Calculated properties

According to DFT (r2SCAN), YNiO3 (space group Pnma) has a ΔE_f of -2.52 eV per atom.
According to DFT (r2SCAN), the K-Na-Pd compound KNaPd (space group Pnma) has a ΔE_f of 0.05 eV per atom.
At the r2SCAN+rVV10 level, HNaO2Sr (space group P4/nmm) shows a ΔE_f of -1.99 eV per atom.
At the DFT (r2SCAN) level, manganese cobalt iridium silicide (MnCoIrSi) (space group P4/nmm) shows a ΔE_f of -0.57 eV per atom.